Calculated properties

compound, symmetry, system, functional, result
Ca4PBiO, I4mm, +1% biaxial strain in the (100) plane, PET-MAD-S 1.6 (machine-learned potential), lowest zone-center optical phonon frequency (negative if imaginary) 79.47 1/cm
Ag8S, "Immm, No. 71", initial space group: Immm, r2SCAN meta-GGA, average volume per atom 19 Å³/atom
Ga2PN, "P-4m2, No. 115", P222 ordering, DFT-LDA, average volume per atom 15 Å³/atom
molybdenum ditelluride, -, "sheet, +4.5% in-plane uniaxial strain perpendicular to the shortest lattice vector", PW91, electron affinity χ 3.9 eV